With r²SCAN+rVV10, we obtain for a short-circuited Mo(110)/wurtzite Al0.67Sc0.33N(0001)/Mo(110) capacitor (8 cation planes thick, ordered alloy with zigzag chains of the rarer cation, bcc Mo strained to fit the film, abrupt single-domain model, with 1/3 N removed and 1/3 O added for each outermost cation at its top interface, polarized toward the top interface, at the interface that the polarization points toward) (remark: not checked against measurements) a 2D density of Al(film)···Mo(electrode) close contacts of 16.9 per nm², a shortest Al(film)–Mo(electrode) distance of 2.66 angstrom, a mean separation of film Al and electrode Mo atoms in contact across the interface of 2.90 angstrom, a 2D density of Sc(film)···Mo(electrode) close contacts of 15.7 per nm², a shortest Sc(film)–Mo(electrode) distance of 2.74 angstrom and a mean separation of film Sc and electrode Mo atoms in contact across the interface of 3.40 angstrom.